{"compound": "Si at the coherent Rh(111)/Ru(0001) interface", "system": "Γ = 1/0.75 atoms/nm², 1:1 interface supercell, twisted by 0°, Ru lattice strained -0.6% and -0.6%", "method": "RPBE", "remark": "not checked against measurements; an idealized interface, with no sites tried inside the Ru", "min E_seg vs. substitutional solute in bulk Rh (E_seg < 0: segregation favored) [eV]": 0.04}
{"compound": "Sr-doped polar orthorhombic HfO2 (Pca2₁) with Sr on 3.12% of cation sites and charge-compensating vacancies on 1.56% of O sites", "system": "film orientation (111), biaxial strain +2%, alloy model: one Hf31SrO63 SQS, domain state: single, tensor axes: 1 = long axis, 3 = P direction from the fluorite reference", "method": "DFT (LDA)", "remark": "not checked against measurements", "substrate-clamped piezoelectric constant d33,f in the out-of-plane direction [pm/V]": -0.46}
{"compound": "α-cristobalite SiO2(101) with 2.4 OSiMe3 and 2.4 OH per nm²", "system": "surface Si atom (bonded to O and 2 C, and to O of the adsorbate; 1.4 Å below the adsorbate-free surface's top heavy atom) beside reacted EtCOOH (turned into C4H9O2 (with CH3 from the slab, on Si)), coverage 0.61 per nm²", "method": "r²SCAN ΔSCF on r²SCAN+rVV10 geometries", "remark": "its lab check passed, but had no case like this; one of several forms of this termination; other products may be lower", "Si 2p3/2 binding energy (referenced to the vacuum level of the adsorbate-free surface, calibrated to one measured line) [eV]": 106.15, "Si 2p3/2 binding energy shift relative to the substrate peak [eV]": -1.69, "initial-state component of the Si 2p3/2 binding energy shift with respect to the substrate line [eV]": -1.47, "final-state contribution to the Si 2p3/2 core-level shift relative to the substrate peak [eV]": -0.22}
{"compound": "hydrogenated amorphous silicon carbonitride (SiCN:H) with 21% H (modelled as Si46N32C26H28)", "system": "reaction Si-H + NH3 → Si-NH2 + H2 of one molecule with one Si-H bond, mean over 3 typical bonds", "method": "r²SCAN on r²SCAN+rVV10 geometries", "remark": "barely checked against measurements; the glass is a bond-switching model; this glass's gap and easiest reactions may be those of defects; probably about 0.2 eV too low, to judge by coupled cluster on molecules; at some sites a higher saddle may lie on the way", "saddle-point energy (isolated molecule + pristine glass taken as zero) [eV]": 2.23, "activation energy relative to the molecule's lowest-energy state next to the bond [eV]": 1.92}
{"compound": "amorphous In-Ga-Zn oxide (In:Ga:Zn = 2:1:2)", "system": "In atom (bonded to 6 O; 3.37 Å from the defect) at an O vacancy holding one H (charge +1; as H on metal; the missing O was bonded to 1 In and 2 Ga; nearest metals Ga at 2.1 Å, Ga at 2.4 Å, In at 2.7 Å, Zn at 3.2 Å and Zn at 3.2 Å)", "method": "LAK on r²SCAN geometries", "remark": "such values missed their lab check, which had only other elements; a learned potential made the glass", "¹¹⁵In quadrupolar coupling constant C_Q [MHz]": -220}
{"compound": "Zn/Si co-doped rocksalt AlN with 25% Zn and 25% Si on the cation sites", "system": "no applied stress, one SQS realization with cell contents Al24Zn12Si12N48", "method": "DFT-PBEsol", "remark": "the same calculation in r2SCAN+rVV10 missed its lab check", "ΔE relative to wurtzite [meV per formula unit]": 468.9}
{"compound": "wurtzite GaN", "space_group": "#186", "system": "Rh on the Ga site (Rh_Ga), net magnetization 0 μB (q = +2), 1 μB (q = +1)", "method": "DFT-r2SCAN", "remark": "such energies were too low in their lab check", "vertical optical emission energy, conduction band to defect, charge +2 before capture [eV]": 1.30, "E_abs for electron photoemission to the conduction band from q = +1 (vertical) [eV]": 2.34, "vertical absorption energy for exciting a valence band electron to the defect at charge +2 [eV]": 1.07}
{"compound": "P6/mmm Zr4Al3(0001), Al termination, smooth bare surface", "system": "primitive 2D unit cell of the surface", "method": "DFT-r2SCAN", "top-layer relaxation (negative inward) [%]": -24.0}
{"compound": "amorphous InGaZnO4 with a low mass density of 4.75 g cm⁻³", "system": "H atom (neighbours Zn at 1.74 Å (which has 3 O); nearest O at 2.33 and 2.54 Å) with the most spin in its sphere at interstitial H (charge 0; as H on metal; nearest metals Zn at 1.7 Å, In at 2.6 Å, In at 2.8 Å, In at 3.0 Å and Ga at 3.2 Å)", "method": "LAK on r²SCAN geometries", "remark": "a learned potential made the glass; the structure isn't a minimum in HSE06; this form is never the stable one in HSE06", "¹H Fermi contact hyperfine coupling [MHz]": 996, "A_min(¹H) (hyperfine principal value of smallest magnitude) [MHz]": 993, "A_mid(¹H) (hyperfine principal value of intermediate magnitude) [MHz]": 997, "principal ¹H hyperfine coupling constant of greatest magnitude [MHz]": 998}
{"compound": "a-ZrO2-coated a-Al2O3", "system": "O atom (bonded to 2 Al at 1.84 to 1.92 Å and 1 Zr at 2.10 Å; 2.2 Å from the defect's centre; 0.4 Å into the amorphous Al2O3 from the interface) at an O vacancy (charge +2; 0.6 Å into the amorphous ZrO2 from the interface) in a stack", "method": "PBEsol ΔSCF on HSE06 geometries", "remark": "atoms' shifts narrowly missed their lab check; one small model of the interface; includes a wider rearrangement of the stack; includes this model's interface dipole", "oxygen 1s binding energy minus its average over the interior of the amorphous ZrO2 lacking the defect [eV]": 1.95, "initial-state contribution to the O 1s core-level shift relative to the mean line position inside defect-free amorphous ZrO2 [eV]": 1.33, "screening contribution to the O 1s binding-energy shift with respect to the average inside the a-ZrO2 without the defect [eV]": 0.62}
{"compound": "aqueous conversion of [B(C6H4O2)(OH)2]⁻ (tetrahedral, singlet, ligand bound by 2 phenolic O) to [B(C6H5O2)(OH)3]⁻ (tetrahedral, singlet, ligand bound by 1 phenolic O, protonated at phenolic O)", "system": "balanced by liquid water; ligand, in any protonation state: catecholate", "method": "ωB97M-V/SMD//B3LYP-D4 with no outer waters", "remark": "not checked against measurements", "standard free energy change ΔG° at 25 °C [kJ/mol]": 29.9}
{"compound": "Si-O bond-breaking step in wet etching of SiO2 (modeled by the Si(OSiH3)2Cl-OSiH3 cluster) by liquid water", "system": "3 additional explicit water molecules, pure water, associative mechanism", "method": "LC-ωPBE-D3(BJ)/SMD//B3LYP-D4", "remark": "this method missed its lab check", "largest free energy barrier at 25 °C measured from the reactants or any preceding minimum [kJ/mol]": 64.5, "lg(k/s⁻¹) per bond from Eyring theory in pure H2O at 25 °C": 1.5}
{"compound": "(Al,Si):Hf0.5Zr0.5O2, tetragonal P42/nmc, 12.5% Al plus 6.25% Si cation-site substitution with compensating vacancies on 3.12% of O sites", "system": "no applied stress, one SQS realization with cell contents Hf13Zr13Al4Si2O62", "method": "r²SCAN+rVV10", "remark": "the tetragonal cell is distorted, and is tetragonal only on average", "effective coordination number of Al": 4.6, "average bond length of Al [Å]": 1.844, "effective coordination number of Hf": 6.4, "average bond length of Hf [Å]": 2.121, "effective coordination number of Zr": 6.3, "average bond length of Zr [Å]": 2.128}
{"compound": "interstitial H near the SiO2/Si(001) interface", "system": "7.1 Å on the Si side of interface 1, coordinated by 2 Si at charge +1 and by 1 Si at charge -1", "method": "HISS", "remark": "one site in one model; its depth differs with its charge; the same calculation in HSE06 missed its lab check", "effective correlation energy U (negative for negative-U behavior), charge state 0 [eV]": -0.24}
{"compound": "amorphous In-Ga-Zn oxide (In:Ga:Zn = 5:1:6)", "system": "O vacancy (charge +1; the missing O was bonded to 1 In and 3 Zn; nearest metals In at 2.0 Å, Zn at 2.4 Å, Zn at 2.5 Å, Zn at 2.7 Å and Zn at 3.7 Å)", "method": "LAK on r²SCAN geometries", "remark": "not checked against measurements; a learned potential made the glass; this form is never the stable one in HSE06", "standard deviation σ of the entire In, Ga and H hyperfine pattern in ESR [mT]": 487.6, "RMS field spread σB of the whole In, Ga and H EPR hyperfine pattern about its center of gravity (largest single-nucleus contribution excluded) [mT]": 10.6, "spin delocalization (participation ratio, fraction of the ~160-atom cell)": 0.032}
{"compound": "amorphous oxide of In and Ga in the atomic ratio 1:5", "system": "Ga atom (bonded to 5 O; 2.49 Å from the defect) at interstitial H (charge +1; as a hydroxyl; nearest metals In at 2.4 Å, Ga at 2.5 Å, In at 2.6 Å, Ga at 3.0 Å and Ga at 3.4 Å)", "method": "DFT-r2SCAN", "remark": "such values missed their lab check; a learned potential made the glass", "⁷¹Ga quadrupolar coupling constant C_Q [MHz]": 17.0, "ηQ": 0.07}
{"compound": "vacuum-separated Hf0.5Zr0.5O2 (010) slab containing 2 cation planes and constructed from the non-centrosymmetric orthorhombic structure (space group Pca2_1)", "system": "polar axis: c, ordering: alternate Hf and Zr planes, adsorbates: none", "method": "r²SCAN+rVV10", "remark": "not checked against measurements; the film left that phase as it relaxed, and what it became depends on the search; the k-mesh can miss a band edge", "IP (average of both sides) [eV]": 7.68, "E_vac − E_CBM averaged over both faces [eV]": 3.67, "theoretical energy band gap (counting any surface states) [eV]": 4.02}
{"compound": "gaseous VO(NH2)2", "system": "name: diamidooxovanadium", "method": "binary-encounter-Bethe (BEB) theory on Hartree-Fock orbitals with an ωB97M-V threshold", "remark": "not checked against measurements; its ionization threshold is unsure; Hartree-Fock's electronic state may differ from DFT's", "maximum total electron-impact ionization cross section [Å²]": 9.61, "E(σ_max) for electron-impact ionization [eV]": 86}
{"compound": "gaseous WS2⁻", "system": "quartet, anion of: tungsten disulfide", "method": "ωB97X-D3(BJ)", "centre-to-ligand W–S distance [Å]": 2.179, "S–W–S angle [degrees]": 139}
{"compound": "amorphous Ga2O3", "system": "Ga atom (neighbours O at 1.84, 1.87 and 1.89 Å; nearest metal Ga at 3.01 Å; 1.67 Å from the defect) with the most spin in its sphere at an O vacancy (charge +1; the missing O was bonded to 3 Ga; nearest metals Ga at 1.7 Å, Ga at 2.1 Å, Ga at 2.4 Å, Ga at 3.2 Å and Ga at 3.4 Å)", "method": "HSE06 on r²SCAN geometries", "remark": "not checked against measurements; a learned potential made the glass; this method's Ga and In couplings were 30 to 70% too small in two measured radicals; the isotropic part lacks core polarization; this form is never the stable one in HSE06", "⁶⁹Ga isotropic HFC constant [MHz]": 3745, "principal ⁶⁹Ga hyperfine coupling constant of smallest magnitude [MHz]": 3665, "⁶⁹Ga hyperfine principal value (intermediate in magnitude) [MHz]": 3667, "⁶⁹Ga HFC tensor principal value of greatest magnitude [MHz]": 3901}
{"compound": "gas-phase dissociation IrCp(CO)(NCMe)⁺ → IrCp(NCMe)⁺ + CO", "system": "NCMe: acetonitrile", "method": "ωB97M-V//ωB97X-D3(BJ)", "remark": "not checked against measurements; far from the other functionals", "dissociation energy at 0 K [eV]": 2.25}
{"compound": "one Ag atom filling a single Ta vacancy 1.2 Å beneath the Si-terminated (10-12) facet of TaSi2", "system": "silver relaxes away from the ideal site", "method": "r²SCAN+rVV10 on rescaled rev-vdW-DF2 geometries", "remark": "the same calculation in rev-vdW-DF2 missed its lab check on pure metals", "formation energy of substitutional Ag on the Ta site (referenced to the elemental solids) [eV]": 2.13, "segregation energy ΔE_seg referenced to a like site 4.2 Å beneath the surface (negative values favour this site) [eV]": -1.93}
{"compound": "conversion of surface-bound Me-amd and HCOOH into surface-bound HMe-amd and HCOO on ruthenium (0001)", "system": "HMe-amd: N,N'-dimethylacetamidine, Me-amd: N,N'-dimethylacetamidinate", "method": "harmonic transition-state theory on r²SCAN+rVV10//rev-vdW-DF2", "remark": "the same calculation in rev-vdW-DF2 missed its lab check on barriers", "log10 of the site-normalized forward rate constant in s⁻¹ at unit coverages, 200 °C": 11.5, "log10 of the site-normalized forward rate constant in s⁻¹ at unit coverages, 300 °C": 11.4, "log10 of the site-normalized forward rate constant in s⁻¹ at unit coverages, 400 °C": 11.4, "log10 of the reverse rate constant in s⁻¹ at 300 °C, per site at unit coverages": 6.4}
{"compound": "gas-phase dissociation SiEt2Cl → SiEt2 + Cl", "method": "ωB97M-V//ωB97X-D3(BJ)", "remark": "not checked against measurements", "BDE at 0 K [eV]": 3.72}
{"compound": "amorphous Al2O3 film surface carrying 7.2 fluorine atoms per nm²", "system": "ligand transfer F* + AlCl(CH3)2 → Cl* + AlF(CH3)2, which hands Cl to a top Al atom (originally bonded to 2 O and 2 F), 1.11 nm² supercell", "method": "RPBE//r²SCAN+rVV10", "remark": "r2SCAN+rVV10 missed its lab check on barriers; a higher saddle may lie on the way; one patch of a glass that a learned potential made; the surface is metastable, as it has a lower form", "intrinsic activation energy (relative to the adsorbed reactant) [eV]": 0.75, "transition-state energy vs. reactants at infinite separation [eV]": -0.16, "reverse activation barrier relative to the adsorbed products [eV]": 0.05, "Ea,overall (largest rise from any state to a later one, incl. desorption) [eV]": 0.99}
{"compound": "(110) facet of CoAl, Al/Co-terminated, with adsorbed CO", "system": "supercell area of 0.91 nm²", "method": "optB88-vdW//rev-vdW-DF2", "remark": "not checked against measurements; at best metastable in rev-vdW-DF2; a forced packing, past saturation; lies above a mixture of thinner and denser layers in rev-vdW-DF2", "ΔE_ads per adsorbate (mean, 14.3 nm^-2, negative = exothermic) [eV]": -1.10}
{"compound": "Ir(CH2CHCH2)(CO)2* → Ir(CH2CHCH2)(CO)* + CO* on Al/Ir-terminated IrAl(110)", "method": "rev-vdW-DF2", "remark": "this method puts whole depositions too far uphill", "reaction energy E_rxn, non-interacting separate adsorbates [eV]": -0.48}
{"compound": "the reaction Ta(NH3)Br3* → Ta(NH3)Br2* + Br* on N-terminated ε-TaN(10-11)", "method": "optB88-vdW//rev-vdW-DF2", "remark": "this method puts whole depositions too far uphill", "reaction energy E_rxn, non-interacting separate adsorbates [eV]": -0.48}
{"compound": "SiO2 on Si0.75Ge0.25(001) strained to Si", "system": "Si dangling bond (backed by two Si and one Ge, a centre of the Pb family) near the interface, 0.9 Å into the Si0.75Ge0.25 from interface 1, total charge 0, reaction: Si-H + HF → Si-F + H2", "method": "DFT-HSE06", "remark": "one path at one site in one model; the products have a lower arrangement; not checked against measurements", "product-state energy referenced to the isolated neutral passivated defect and gaseous HF [eV]": -0.50}
{"compound": "a (110) superlattice of rutile TiO2 and SnO2", "system": "2 and 1 cation planes in turn, stress-free, space group P2/m, the ideal rutile cell's axes a ≤ b", "method": "PBEsol on r²SCAN+rVV10 geometries", "remark": "this method missed its lab check; the rutile cell can't hold a distortion that may lower it", "ε∞ along a": 5.70, "relative permittivity at optical frequencies for E ∥ b": 5.63, "optical-frequency dielectric constant for E ∥ c": 6.99}
{"compound": "gaseous BH(NHMe)2", "system": "name: bis(methylamino)borane", "method": "ωB97M-V//ωB97X-D3(BJ)", "remark": "not checked against measurements", "IP_ad [eV]": 8.27}
{"compound": "dissociation of adsorbed cyclo[CCHCH(O)CH2CH2CH] into cyclo[CCCH2CH2CH(O)CH]* and H* on W(110)", "method": "r²SCAN+rVV10//rev-vdW-DF2", "remark": "the same calculation in rev-vdW-DF2 missed its lab check", "intrinsic activation energy of the surface step, from the adsorbed reactant [eV]": 0.29}